aqueous cleavage of the Zr-O bond of Zr(OH)3-OSi(OH)3 (a cluster model of a silicate of Zr) by water, 3 further explicit waters, in pure water, hydrolysis | PBE0-D3(BJ)/SMD//B3LYP-D4 (remark: this method missed its lab check; includes the metal's uptake of water; the metal may hold too few waters; forms with a further bridge, which can be much lower, were left out) | ΔG of the reactant complex vs. separated reactants (25 °C): -25.9 kJ mol⁻¹ | ΔG_TS relative to the free reactants for Zr–O bond scission at 25 °C: 17.8 kJ mol⁻¹ | Gibbs free energy change from the separated reactants to the product complex at 25 °C: -4.5 kJ mol⁻¹
Si–O hydrolysis (cluster: Si(OSiH3)3-OH, model for: SiO2, reagent and solvent: water), 3 further explicit waters, in pure water, associative path | ωB97M-V/C-PCM//B3LYP-D4 (remark: this method missed its lab check) | ΔG of the reactant complex vs. separated reactants (25 °C): 18.9 kJ mol⁻¹ | free energy of intermediate 1 (adduct) at 25 °C with respect to the separated reactants: 55.9 kJ mol⁻¹ | free energy of intermediate 2 (an adduct) with respect to the isolated reactants at 25 °C: 87.0 kJ mol⁻¹ | Gibbs energy ΔG at 25 °C of the third intermediate (an adduct) referenced to infinitely separated reactants: 57.4 kJ mol⁻¹ | Gibbs free energy change from the separated reactants to the product complex at 25 °C: 21.7 kJ mol⁻¹
the aqueous oxidation of the Ga-As bond of Ga(OH)2(H2O)-AsH2 (a cluster model of GaAs) by H2O2, 2 further explicit waters, etchant at 1 mol/L, multistep oxidation | LC-ωPBE-D3(BJ)/SMD//B3LYP-D4 (remark: this method missed its lab check; includes the metal's uptake of water; the metal may hold too few waters) | ΔG of the reactant complex vs. separated reactants (25 °C): 0.9 kJ mol⁻¹ | Gibbs energy of the first transition state relative to the separated reactants (As-O forms, O-O breaks and 2 H transfers, 25 °C): 125.4 kJ/mol | Gibbs energy of the intermediate relative to the separated reactants (with the bond whole and no new group other than water on the metal after the oxidant has split, 25 °C): -292.0 kJ/mol | Gibbs energy of the second transition state relative to the separated reactants (Ga-O forms and Ga-As breaks, 25 °C): -276.4 kJ/mol | Gibbs free energy change from the separated reactants to the product complex at 25 °C: -316.7 kJ mol⁻¹
cleavage of the Si–N bond of the silicon nitride cluster model Si(NH2)2F-NHSiH3 by HF in aqueous solution, 3 further explicit waters, etchant at 1 mol/L, associative path | PBE0-D3(BJ)/SMD//B3LYP-D4 (remark: this method missed its lab check) | ΔG of the reactant complex vs. separated reactants (25 °C): 13.4 kJ mol⁻¹ | ΔG_TS1 relative to the sum of the isolated reactants (Si–F bond making, T = 25 °C): 26.7 kJ mol⁻¹ | free energy of intermediate 1 (adduct) at 25 °C with respect to the separated reactants: -46.6 kJ mol⁻¹ | ΔG of TS2 vs. separated reactants (Si–O formation, 25 °C): 13.3 kJ mol⁻¹ | free energy of intermediate 2 (an adduct) with respect to the isolated reactants at 25 °C: 8.9 kJ mol⁻¹ | ΔG(TS3, 3 H transfers) vs. separated reactants at 25 °C: 5.8 kJ mol⁻¹
HF-mediated Si–O bond scission in the SiO2 model cluster SiF3-OSi(OH)3 in water, 3 further explicit waters, etchant at 1 mol/L, associative path | LC-ωPBE-D3(BJ)/SMD//B3LYP-D4 (remark: this method missed its lab check) | ΔG of the reactant complex vs. separated reactants (25 °C): 20.1 kJ mol⁻¹ | Gibbs free energy of the first transition state (Si-F bond formation and H transfer) relative to the separated reactants at 25 °C: 27.0 kJ mol⁻¹ | free energy of intermediate 1 (adduct) at 25 °C with respect to the separated reactants: -7.6 kJ mol⁻¹ | Gibbs free energy of TS2 (Si–O bond formation with H transfer) relative to the separated reactants at 25 °C: 23.8 kJ mol⁻¹ | free energy of intermediate 2 (an adduct) with respect to the isolated reactants at 25 °C: 16.3 kJ mol⁻¹ | Gibbs energy ΔG at 25 °C of the third intermediate (an adduct) referenced to infinitely separated reactants: -4.1 kJ mol⁻¹
oxidation by aqueous H2O2 of the Si–H bond in SiGe modeled as a SiH2(GeH3)–H cluster, 3 further explicit waters, etchant at 1 mol/L, multistep oxidation | PBE0-D3(BJ)/SMD//B3LYP-D4 (remark: this method missed its lab check) | ΔG of the reactant complex vs. separated reactants (25 °C): 27.8 kJ mol⁻¹ | Gibbs free energy of the intermediate (adduct) relative to the separated reactants at 25 °C: 96.8 kJ mol⁻¹ | Gibbs free energy change from the free reactants to the second transition state (H–O bond forms as the Si–H and O–O bonds break) at 25 °C: 124.9 kJ mol⁻¹ | Gibbs free energy change from the separated reactants to the product complex at 25 °C: -392.2 kJ mol⁻¹
the aqueous cleavage of the Si-O bond of Si(OH)3-OSi(OH)F2 (a cluster model of SiO2) by water, 3 further explicit waters, in pure water, associative path | r2SCAN-D4/SMD//B3LYP-D4 (remark: this method missed its lab check) | ΔG of the reactant complex vs. separated reactants (25 °C): -9.1 kJ mol⁻¹ | Gibbs free energy of the intermediate (adduct) relative to the separated reactants at 25 °C: 54.5 kJ mol⁻¹ | Gibbs free energy change from the separated reactants to the product complex at 25 °C: 3.0 kJ mol⁻¹
Ti-N bond breaking at the oxidized surface of titanium nitride (modeled by the cluster Ti(OH)3-NH2) by an aqueous F⁻ etchant, 3 further explicit waters, etchant at 1 mol/L, a path on which the metal first binds the new group | ωB97M-V/SMD//B3LYP-D4 (remark: this method missed its lab check; includes the metal's uptake of water; the metal may hold too few waters) | ΔG of the reactant complex vs. separated reactants (25 °C): 5.1 kJ mol⁻¹ | ΔG_TS1 relative to the sum of the isolated reactants (Ti–F bond making, T = 25 °C): 15.7 kJ mol⁻¹ | ΔG of the intermediate vs. separated reactants (bond intact, new ligand other than H2O on the metal, 25 °C): -24.6 kJ mol⁻¹ | Gibbs free energy of TS2 (Ti–N bond cleavage) relative to the separated reactants at 25 °C: -1.3 kJ mol⁻¹ | Gibbs free energy change from the separated reactants to the product complex at 25 °C: -10.9 kJ mol⁻¹